First-principles data

HSE gives WYO4 in Cmmm (-3% isotropic strain within the (001) plane) a wavenumber of the lowest-lying optical phonon at the Brillouin zone centre (negative if imaginary) of -80.19 cm⁻¹. MACE-MPA-0 (machine-learned potential) predicts that CaF2-type FeSi2 (-1% isotropic strain within the (111) plane) has a wavenumber of the lowest-lying optical phonon at the Brillouin zone centre (negative if imaginary) of 264.9 cm⁻¹. PET-OMat-S (machine-learned potential) predicts that Nb2Ge3 in I4/mmm has a wavenumber of the lowest-lying optical phonon at the Brillouin zone centre (negative if imaginary) of 97.37 cm⁻¹. GGA-PBEsol predicts that MgAs2O6 in C2/m (at the lattice parameters of MgV2O6) has a wavenumber of the lowest-lying optical phonon at the Brillouin zone centre (negative if imaginary) of 96.04 cm⁻¹, an average electronic part of the relative permittivity of 3.635 and a long-wavelength index of refraction (isotropic average) of 1.907. GGA-PBEsol predicts that Cs2NaTaSe4 in I-42m has a wavenumber of the lowest-lying optical phonon at the Brillouin zone centre (negative if imaginary) of 32.23 cm⁻¹, an average electronic part of the relative permittivity of 4.469, a long-wavelength index of refraction (isotropic average) of 2.114 and a birefringence n_∥ − n_⊥ relative to the optic axis of -0.031. GGA-PBEsol predicts that YRbS2 in R-3m (at the lattice parameters of CsYS2) has a wavenumber of the lowest-lying optical phonon at the Brillouin zone centre (negative if imaginary) of 62.05 cm⁻¹, an average electronic part of the relative permittivity of 4.875, a long-wavelength index of refraction (isotropic average) of 2.208 and a birefringence n_∥ − n_⊥ relative to the optic axis of -0.225. PET-OMat-S (machine-learned potential) gives SnCo2Mn in Fm-3m (-1.5% isotropic strain within the (001) plane) a wavenumber of the lowest-lying optical phonon at the Brillouin zone centre (negative if imaginary) of 198.3 cm⁻¹. HSE predicts that Y2PBi in P4/nmm has a wavenumber of the lowest-lying optical phonon at the Brillouin zone centre (negative if imaginary) of -34.67 cm⁻¹.